Calculations on SrGe5(P2Se6)3 [Pc, No. 7] with HSE06 hybrid DFT yield a theoretical electronic band gap of 2.08 eV.